methylated amorphous SiO$_{2}$ with 2.8 × 10¹⁴ Si-CH$_{3}$/cm² and 1.4 × 10¹⁴ OH/cm² (SiOCH model), benzaldehyde adsorbed, slab cell with a surface area of 1.45 nm² by r²SCAN+rVV10 (remark: a lower, reacted state exists; one patch of a glass that a learned potential made; the slab may have a lower form) -> nearest-neighbor distance from the molecule's O to surface H 1.79 Å, total Bader charge of the adsorbed molecule 0.03 e
amorphous Si3N4 with 4.3 NH2 and 4.3 NH per nm², MoO2Cl2 adsorbed on a full inhibitor layer of pinacolborane (bound by HBpin + H* → BC6H12O2* + H2; 1.7 per nm²), less one molecule per cell,, 1.16 nm² cell by r²SCAN+rVV10 (remark: one patch of a glass that a learned potential made; the slab has a lower form) -> nearest-neighbor distance from the molecule's O to surface H 2.12 Å, nearest-neighbor distance from the molecule's Mo to surface N 2.25 Å, height of the precursor Mo atom above the topmost heavy atom of the undisturbed layer -3.0 Å, total Bader charge of the adsorbed molecule -0.25 e
amorphous Al$_{2}$O$_{3}$ with 7.2 OH per 100 Å² of surface, Mo(CO)6 adsorbed on a full inhibitor layer of butyltrihydroxysilane (bound by Si(nBu)(OH)3 + OH* → SiC4H11O3* + H2O; 3.6 per nm²), less one molecule per cell,, slab cell with a surface area of 1.11 nm² by r²SCAN+rVV10 (remark: one patch of a glass that a learned potential made; the reference layer relaxed to a lower form; the slab has a lower form) -> nearest-neighbor distance from the molecule's O to surface H 2.13 Å, height of the precursor Mo atom above the topmost heavy atom of the undisturbed layer -0.6 Å, total Bader charge of the adsorbed molecule -0.03 e
TiN(111) with NH adsorbed at full coverage in the would-be N positions of the next layer, MoO2Cl2 adsorbed, slab cell with a surface area of 0.93 nm² by r²SCAN+rVV10 (remark: crowded by its periodic images; the adsorbed molecule is an ion) -> nearest-neighbor distance from the molecule's O to surface H 2.18 Å, nearest-neighbor distance from the molecule's Cl to surface H 2.59 Å, total Bader charge of the adsorbed molecule -0.63 e
amorphous TiO$_{2}$ with 4.1 OH per 100 Å² of surface, tris(acetylacetonato)ruthenium adsorbed, slab cell with a surface area of 1.46 nm² by r²SCAN+rVV10 (remark: a lower, reacted state exists; one patch of a glass that a learned potential made) -> nearest-neighbor distance from the molecule's O to surface H 1.70 Å, total Bader charge of the adsorbed molecule 0.07 e
Cu2O(100) with 5.6 bridging OH per nm² (a model of copper's native oxide), trimethoxy(propyl)silane adsorbed, 1.43 nm² cell by r²SCAN+rVV10 -> nearest-neighbor distance from the molecule's O to surface H 1.79 Å, total Bader charge of the adsorbed molecule -0.01 e
AlN(0001), with NH2 on three in four of the top Al atoms and NH3 on the rest, trimethoxy(propyl)silane adsorbed, 1.00 nm² cell by r²SCAN+rVV10 (remark: the polar slab has an unscreened field) -> nearest-neighbor distance from the molecule's O to surface H 2.36 Å, total Bader charge of the adsorbed molecule -0.02 e
amorphous Ta$_{2}$O$_{5}$ with 4.7 OH per 100 Å² of surface, tris(acetylacetonato)ruthenium adsorbed, slab cell with a surface area of 1.27 nm² by r²SCAN+rVV10 (remark: crowded by its periodic images; one patch of a glass that a learned potential made; the slab has a lower form) -> nearest-neighbor distance from the molecule's O to surface H 1.71 Å, percentage elongation of the most stretched Ru-O bond of the adsorbate 3 %, total Bader charge of the adsorbed molecule 0.08 e